At the hybrid DFT (HSE06) level, the Sn_{Hf}–S_{O} pair in m-HfO₂ (charge +1, spin 1/2, on the O site with 3 Hf at a mean 2.08 Å, about C1 symmetry, nucleus: O with 2 Hf at 2.08 to 2.09 Å, 1 Sn at 2.22 Å and 1 S at 2.37 Å, 2.37 Å from the atom with the most spin) (remark: this charge is never the stable one) shows an isotropic hyperfine interaction with the oxygen-17 nucleus of -58.4 MHz, an electron–nuclear dipolar coupling constant T for ¹⁷O (A∥ = A_iso + 2T) of -58.5 MHz, a ¹⁷O CQ of -4.59 MHz, a quadrupole asymmetry parameter of 0.19, a Voronoi spin population of the atom of 0.350 electrons and a s-projected spin magnetization within the atom's PAW sphere of 0.009 electrons.
At the hybrid DFT (HSE06) level, the N_{O}–Ca_{Zr} pair in monoclinic ZrO₂ (charge +2, spin 1/2, on the O site with 3 Zr at a mean 2.09 Å, about C1 symmetry, nucleus: O with 1 N at 1.33 Å, 2 Zr at 2.22 to 2.49 Å and 1 Ca at 2.30 Å, 1.33 Å from the atom with the most spin) shows an isotropic hyperfine interaction with the oxygen-17 nucleus of -19.0 MHz, an electron–nuclear dipolar coupling constant T for ¹⁷O (A∥ = A_iso + 2T) of -32.8 MHz, a ¹⁷O CQ of -11.8 MHz, a quadrupole asymmetry parameter of 0.42, a Voronoi spin population of the atom of 0.176 electrons and a s-projected spin magnetization within the atom's PAW sphere of 0.003 electrons.
According to PBEsol on HSE06 geometries, the Sc_{Hf}–F_{O} pair in ordered Hf₀.₅Zr₀.₅O₂ in Pc (polar orthorhombic phase, Hf and Zr in alternate (001) planes, charge -1, spin 1/2, on the O site with 2 Hf and 1 Zr at a mean 2.11 Å, about C1 symmetry, nucleus: O with 2 Hf at 2.03 to 2.16 Å and 1 Zr at 2.12 Å, 3.51 Å from the atom with the most spin) has an isotropic hyperfine interaction with the oxygen-17 nucleus of -17.8 MHz, an electron–nuclear dipolar coupling constant T for ¹⁷O (A∥ = A_iso + 2T) of -2.63 MHz, a ¹⁷O CQ of 1.39 MHz and a Voronoi spin population of the atom of 0.047 electrons.
At the r2SCAN on HSE06 geometries level, the F_{O}–F_{O} pair in theta-Al₂O₃ (charge -1, spin 1/2, on the O site with 3 Al at a mean 1.83 Å and the O site with 3 Al at a mean 1.79 Å, about C1 symmetry, nucleus: O with 3 Al at 1.75 to 1.90 Å, 3.06 Å from the atom with the most spin) (remark: in a test radical the isotropic part was over 25% off the all-electron value) shows an isotropic hyperfine interaction with the oxygen-17 nucleus of -42.5 MHz and an electron–nuclear dipolar coupling constant T for ¹⁷O (A∥ = A_iso + 2T) of -4.90 MHz.
According to r2SCAN on HSE06 geometries, the Mg_{Ga}–F_{O} pair in β-Ga₂O₃ (charge +1, spin 1/2, on the O site with 3 Ga at a mean 1.91 Å and the Ga site with 6 O at a mean 2.00 Å, about C1 symmetry, nucleus: O with 3 Ga at 1.84 to 1.97 Å, 3.04 Å from the atom with the most spin) (remark: in a test radical the isotropic part was over 25% off the all-electron value) has an isotropic hyperfine interaction with the oxygen-17 nucleus of -6.83 MHz and an electron–nuclear dipolar coupling constant T for ¹⁷O (A∥ = A_iso + 2T) of -7.10 MHz.
According to r2SCAN on HSE06 geometries, the Ga_{Ge}–Ga_{Ge} pair in argutite (GeO₂) (charge 0, spin 1, about Cs symmetry, nucleus: O with 2 Ge at 1.96 to 2.02 Å and 1 Ga at 2.08 Å, 3.0 Å from the atom with the most spin) (remark: in a test radical the isotropic part was over 25% off the all-electron value) has an isotropic hyperfine interaction with the oxygen-17 nucleus of -34.9 MHz and an electron–nuclear dipolar coupling constant T for ¹⁷O (A∥ = A_iso + 2T) of -44.5 MHz.
According to DD-PBE0 on HSE06 geometries, Mn on Hf's site in HfSiO4 in I41/amd (charge +1, spin 2, about Cs symmetry, nucleus: O with 1 Si at 1.57 Å and 1 Hf at 2.07 Å, 2.74 Å from the atom with the most spin) (remark: the ground state is unsure) has an isotropic hyperfine interaction with the oxygen-17 nucleus of -5.65 MHz, an electron–nuclear dipolar coupling constant T for ¹⁷O (A∥ = A_iso + 2T) of -5.19 MHz, a ¹⁷O CQ of 3.27 MHz and a Voronoi spin population of the atom of 0.117 electrons.
At the hybrid DFT (HSE06) level, the B_{Mg}–B_{Mg} pair in MgO in Fm3̄m (charge -1, spin 1/2, about C2v symmetry, nucleus: O with 5 Mg at 1.91 to 2.06 Å, 2.54 Å from the atom with the most spin, mean of 2 alike) shows an isotropic hyperfine interaction with the oxygen-17 nucleus of -103 MHz, an electron–nuclear dipolar coupling constant T for ¹⁷O (A∥ = A_iso + 2T) of -12.2 MHz, a ¹⁷O CQ of 2.24 MHz, a quadrupole asymmetry parameter of 0.35, a Voronoi spin population of the atom of 0.081 electrons and a s-projected spin magnetization within the atom's PAW sphere of 0.011 electrons.